Computed values

Ca₂SbTaO₆ [I4/m, #87] was studied in RPBE (remark: doubtful: it includes the strain energy of another functional's geometry), where its formation energy per atom equals -2.4 eV atom⁻¹.
Within DFT-PBE, GaBAsSb [R3m, #160] is found to have a formation energy per atom of 0.1 eV atom⁻¹.
AgCu3InBi [P-6m2] was studied in PET-MAD-S 1.6 (machine-learned potential), where its formation energy per atom equals 0.3 eV atom⁻¹.
Within DFT-PBEsol, NbWIr6 [P-6m2] (+2% uniaxial strain along [0001]) is found to have a DOS within ~0.2 eV of EF of 0.471 states/eV per atom, a ΔE vs. the undeformed cell of 10.56 meV per atom and a uniaxial tensile stress (negative in compression) of 11.84 GPa.
Within DFT-PBE, Ti₄Al₂CN [P3̄m1, #164] (+2.25% (0001) biaxial strain) is found to have a length of lattice vector a of 3.104 Å, a c-axis lattice parameter of 13.49 Å, a ρ of 4.004 g/cc, an average nearest-neighbour interatomic distance of 2.303 Å, a shortest C–neighbor distance in the first coordination shell of 2.124 Å and a maximum distance from C to its first-shell neighbors of 2.124 Å. As measured, unstrained Ti2AlC0.5N0.5 (alloy, hexagonal, P63/mmc) has a density of 4.2 g/cm³ (polycrystal, experimental density).
PtCoO₂ (platinum cobalt oxide) [R3̄m, #166] (-2.25% (0001) biaxial strain) was studied in DFT-PBE, where its average electron speed at the Fermi level equals 5.253 10⁵ m/s and its average in-plane stress (σxx + σyy)/2 (tensile > 0) equals -10.25 GPa.
Fe₂Ni₂O (iron nickel oxide) [Cmmm, #65] was studied in DFT (LDA), where its net spin moment equals 1.4 μ_B/atom.
ordered Si₀.₅Sn₀.₅ [P6₃mc, #186] was studied in GFN1-xTB (tight binding) (remark: without LO-TO splitting), where its highest phonon wavenumber at q = 0 (without LO–TO splitting) equals 361 1/cm.